DFT results

cubic Am₂Sn₂O₇ in Fd3̄m by r2SCAN → formation enthalpy -2.6 eV atom⁻¹
monoclinic MnGa₂F₆ in C2/c by r2SCAN+U → formation enthalpy -2.7 eV atom⁻¹
triclinic Ca₂AgTeO₆ in P1 by r2SCAN → formation enthalpy -1.9 eV atom⁻¹
Sr2Al7Sn in P-4m2 by r2SCAN → formation enthalpy -0.2 eV atom⁻¹
orthorhombic Ba₂Pa(SH)S₄ in Cmc2₁ by r2SCAN+rVV10 → formation enthalpy -1.9 eV atom⁻¹
orthorhombic Fe₁₁TiO₁₆ in Pnnm by r2SCAN+U → formation enthalpy -1.8 eV atom⁻¹
Na3ErTm2S6 in C2/m by r2SCAN → formation enthalpy -2.2 eV atom⁻¹
CaVNiAs2 in I-4m2 by r2SCAN → formation enthalpy -0.8 eV atom⁻¹
CaY2Ag3In3 in Amm2 by r2SCAN → formation enthalpy -0.5 eV atom⁻¹
Ta2Ni2Rh in P4/mbm by r2SCAN → formation enthalpy -0.4 eV atom⁻¹
cubic Cu₂MnTe₂ in F4̄3m by r2SCAN → formation enthalpy -0.2 eV atom⁻¹
orthorhombic Ba₃CeTe₇ in Imm2 by r2SCAN+rVV10 → formation enthalpy -1.5 eV atom⁻¹
orthorhombic MgPdAuGa in Pmmm by r2SCAN → formation enthalpy -0.5 eV atom⁻¹
monoclinic C₁₀H₁₀N₂O₂S in Cc by r2SCAN+rVV10 → formation enthalpy -0.2 eV atom⁻¹
C6H16N4O6 in P21/c by r2SCAN+rVV10 → formation enthalpy -0.3 eV atom⁻¹
orthorhombic GdFeSb₃ in Pbcm by r2SCAN → formation enthalpy -0.5 eV atom⁻¹
Pt6In5B2 in P-62m by r2SCAN → formation enthalpy -0.5 eV atom⁻¹
cubic MgRhAuZn in F4̄3m by r2SCAN → formation enthalpy -0.5 eV atom⁻¹
rhombohedral Sc₄Ir₂Pt in R3̄m by r2SCAN → formation enthalpy -1.1 eV atom⁻¹
Hf4AlC2N in P63/mmc by r2SCAN → formation enthalpy -1.2 eV atom⁻¹
monoclinic C₁₀H₂₁ClN₂O in P2₁ by r2SCAN+rVV10 → formation enthalpy -0.2 eV atom⁻¹
trigonal NaPtF₆ in P312 by r2SCAN → formation enthalpy -1.9 eV atom⁻¹
tetragonal ScIn(AsO₄)₂ in I4̄m2 by r2SCAN → formation enthalpy -2.0 eV atom⁻¹
tetragonal Sc₃CrPd₁₂ in P4/mmm by r2SCAN → formation enthalpy -0.7 eV atom⁻¹
tetragonal La₃Pd₇Ga₂ in I4/mmm by r2SCAN → formation enthalpy -0.8 eV atom⁻¹
tetragonal FeNi₁₂Zn₃ in P4/mmm by r2SCAN → formation enthalpy -0.1 eV atom⁻¹
triclinic C₁₂H₁₀Cl₃N₂Sb in P1̄ by r2SCAN+rVV10 → formation enthalpy -0.2 eV atom⁻¹
orthorhombic FeAlO₂Cl₂ in Pmm2 by r2SCAN+U+rVV10 → formation enthalpy -2.0 eV atom⁻¹
monoclinic Cs₃SmU₂S₆ in C2/m by r2SCAN+rVV10 → formation enthalpy -1.9 eV atom⁻¹
Nb6VPt in Pm-3 by r2SCAN → formation enthalpy -0.2 eV atom⁻¹
tetragonal YSc₂MgN in P4/mmm by r2SCAN → formation enthalpy -0.9 eV atom⁻¹
orthorhombic Sc₃AgS in Pnma by r2SCAN → formation enthalpy -0.9 eV atom⁻¹